First-principles data

- tetragonal B2NP (space group P-4m2, no. 115): PBEsol+D4 volume per atom 8.4 Å^3/atom
- monoclinic B5N3P2 (space group Cm, no. 8): DFT (r2SCAN) unit cell dimension a 22.35 Å, b 2.728 Å, lattice constant c 3.292 Å, mass density 2.623 g/cm^3, mean nearest-neighbor separation 1.559 Å, lattice angle β of the conventional cell 94.54 deg
- rhombohedral ordered In0.5Ga0.5S (space group R3m, no. 160), uniaxial [0001] strain of +1%: HSE06+D3(BJ) calculated direct gap Eg,dir 2.053 eV, E_strain 0.300 meV/atom, tension-positive uniaxial stress 0.405 GPa
- tetragonal CaWSe4 (space group I41/a, no. 88): DFT (r2SCAN) calculated Eg 0.66 eV